hybrid DFT (HSE06) gives BaAgF$_{4}$ (I4/mcm, tetragonal) a theoretical E$_{gap}$ of 3.08 eV.
r2SCAN+rVV10 predicts that UCl2F2 (C2/m) has a U–F nearest-neighbor distance of 2.01 angstrom and a U–Cl nearest-neighbor distance of 2.74 angstrom.
r2SCAN+rVV10 predicts that Cs$_{2}$Ac$_{2}$HfS$_{6}$ (C2/m, monoclinic) has a Hf–S nearest-neighbor distance of 2.58 angstrom, an Ac–S nearest-neighbor distance of 2.96 angstrom and a Cs–S nearest-neighbor distance of 3.47 angstrom.
DFT (r2SCAN) gives TiV$_{5}$C$_{6}$ (C2/m, monoclinic) an intensity reflection coefficient at 450 nm of 51 %, an intensity reflection coefficient at 550 nm of 54 %, an intensity reflection coefficient at 633 nm of 47 % and an intensity reflection coefficient at 650 nm of 46 %.
DFT (r2SCAN) predicts that Sc$_{2}$ZrNi$_{9}$ (R-3m, rhombohedral) has a C$_{11}$ of 292 GPa, a C$_{12}$ of 134 GPa, a C$_{13}$ of 110 GPa, a C$_{33}$ of 306 GPa, a C$_{44}$ of 66.8 GPa and a C$_{14}$ of 12.6 GPa.
DFT (r2SCAN) gives Ca$_{2}$Ag$_{2}$Sn (C2/c, monoclinic) a C$_{44}$ of 27.4 GPa, a C$_{55}$ of 32.6 GPa, a C$_{66}$ of 16.9 GPa, a C$_{15}$ of -13.8 GPa, a C$_{25}$ of 7.7 GPa and a C$_{35}$ of -7.1 GPa.
DFT (r2SCAN) predicts that Li$_{4}$MgReO$_{6}$ (C2, monoclinic) has a m$_{e}$* of 4.80 mₑ.
DFT (r2SCAN) predicts that La$_{2}$AuZn$_{3}$ (Fmmm, orthorhombic) has a ρλ along the worst axis of 17.5 ×10⁻¹⁶ Ω m².
DFT (r2SCAN) gives Sc2Se3 (P-31c) an average Bader volume of Sc of 10.8 Å³ and an average Bader volume of Se of 33.9 Å³.
DFT (r2SCAN) predicts that NbZnAl2 (P4/mmm) has a ρλ along the worst axis of 11.6 ×10⁻¹⁶ Ω m².
r2SCAN shifted to the HSE06 gap with spin–orbit coupling predicts that Li2TeCl6 (P-31m) has a RI (long-wavelength limit) of 2.12, a high-frequency dielectric constant of 4.50, an index of refraction n for 589 nm light of 2.26, a birefringence Δn at long wavelengths of 0.065, a birefringence at 589 nm of 0.067 and a constringence of 9.5.
DFT (r2SCAN) predicts that NbMnP$_{2}$ (Pnma, orthorhombic) has a Mn quadrupolar coupling constant C$_{Q}$ (absolute value) of 12.8 MHz and a highest-frequency Mn NQR line of 3.78 MHz.
r2SCAN+rVV10 gives C$_{4}$H$_{10}$O (P1, triclinic) an energy separation between the two highest valence bands of 0.21 eV.
DFT (r2SCAN) gives BaAgIn$_{2}$Ga (I4mm, tetragonal) an absorption cross section per particle volume (C$_{abs}$/V) for a small sphere immersed in water, 400 to 700 nm of 15 μm²/μm³ and an absorption cross section per particle volume (C$_{abs}$/V) for a small sphere immersed in water, 700 to 1350 nm of 5.7 μm²/μm³.
r2SCAN+rVV10 predicts that RbNaHfCl$_{6}$ (P-31c, trigonal) has an average Bader volume of Rb of 28.9 Å³, an average Bader volume of Na of 9.1 Å³, an average Bader volume of Hf of 11.4 Å³ and an average Bader volume of Cl of 35.3 Å³.
r2SCAN+rVV10 shifted to the HSE06 gap predicts that ZnAl2Te4 (P-42m) has an ordinary-ray index of refraction at a wavelength of 589 nm of 2.99 and a RI at 589 nm (along c) of 3.01.
r2SCAN+rVV10 gives C$_{20}$H$_{25}$NO$_{5}$ (P1, triclinic) a first-order pressure coefficient of the electronic gap of -48.6 meV/GPa, a theoretical band gap volume deformation potential of 0.58 eV, a theoretical direct band gap deformation potential ∂E$_{g}$,dir/∂ln V of 0.91 eV and a modulus of hydrostatic compression of 12.0 GPa.
r2SCAN+rVV10 predicts that La$_{2}$MnSnSe$_{5}$ (Cmc2$_{1}$, orthorhombic) has a largest sphere-integrated spin magnetisation of 4.09 μB and an energy of the lowest competing magnetic order relative to the lowest altermagnetic order of -50 meV per magnetic atom.
DFT (r2SCAN) predicts that Ti$_{5}$Pt (Cmmm, orthorhombic) has a ρλ along the worst axis of 27.0 ×10⁻¹⁶ Ω m².
DFT (r2SCAN) predicts that CaCuP$_{2}$O$_{7}$ (P2$_{1}$/c, monoclinic) has a copper 3d occupation number per atom of 9.2, a VBM-referenced center of mass of the occupied Cu 3d partial DOS of -1.94 eV, a phosphorus 3p occupation number per atom of 1.1, a VBM-referenced center of mass of the occupied P 3p partial DOS of -6.14 eV, an oxygen 2p occupation number per atom of 5.1 and a VBM-referenced center of mass of the occupied O 2p partial DOS of -3.77 eV.
r2SCAN+rVV10 predicts that Na$_{3}$MnTi$_{2}$Te$_{6}$ (C2/m, monoclinic) has a Ti quadrupolar coupling constant C$_{Q}$ (absolute value) of 15.6 MHz and a highest-frequency Ti NQR line of 3.09 MHz.
DFT (r2SCAN) predicts that ordered W$_{0.5}$Mo$_{0.5}$ (C2/m, monoclinic) has a Fermi-level density of states g(E$_{F}$) in the presence of SOC of 0.41 per eV per atom.
DFT (r2SCAN) predicts that TmAgSi (P-62m) has a thulium 5d occupation number per atom of 2.2, an occupied Tm 5d band center relative to the Fermi level of -2.80 eV, a silver 4d occupation number per atom of 9.7, an occupied Ag 4d band center relative to the Fermi level of -5.54 eV, a silicon 3p occupation number per atom of 3.3 and an occupied Si 3p band center relative to the Fermi level of -2.75 eV.
DFT (r2SCAN) predicts that TaFeRhZn (F-43m, cubic) has an optical dielectric constant (real part, 633 nm) of 8.1 and an imaginary dielectric function ε$_{2}$(633 nm) of 22.
DFT (r2SCAN) predicts that BaMgB2O5 (P2_1/c) has a barium 5p occupation number per atom of 5.9, a VBM-referenced center of mass of the occupied Ba 5p partial DOS of -10.04 eV, a boron 2p occupation number per atom of 1.1, a VBM-referenced center of mass of the occupied B 2p partial DOS of -4.13 eV, an oxygen 2p occupation number per atom of 5.1 and a VBM-referenced center of mass of the occupied O 2p partial DOS of -2.32 eV.
DFT (r2SCAN) predicts that Cs$_{2}$PuO$_{3}$ (Cmc2$_{1}$, orthorhombic) has a mean atomic volume of 23.9 Å³ per atom.
r2SCAN+rVV10 predicts that Rb$_{2}$SrZn$_{2}$Se$_{4}$ (C2/m, monoclinic) has a m$_{e}$* of 0.25 mₑ.
r2SCAN+U+rVV10 predicts that Al2TiBr8 (C2/c) has an electron mass parallel to the b-axis of 15 mₑ.
r2SCAN+rVV10 predicts that C$_{10}$H$_{12}$N$_{2}$O$_{3}$S (P-1, triclinic) has a theoretical smallest direct gap of 3.13 eV.
DFT (r2SCAN) gives Mg2GaSbN4 (Pmn21) an energy separation between the two highest valence bands of 0.02 eV.
r2SCAN+U+rVV10 predicts that PbInCrCl$_{6}$ (P312, trigonal) has an average partial charge on lead by Bader partitioning of 1.34 e, an average partial charge on indium by Bader partitioning of 0.87 e, an average partial charge on chromium by Bader partitioning of 1.66 e and an average partial charge on chlorine by Bader partitioning of -0.65 e.
r2SCAN+U shifted to the HSE06 gap gives brannerite-type manganese(II) metavanadate a n(589 nm) at 6° from c of 2.55, a n (E ∥ b, λ = 589 nm) of 2.55 and a refractive index at 589 nm nearly normal to the bc plane of 2.95.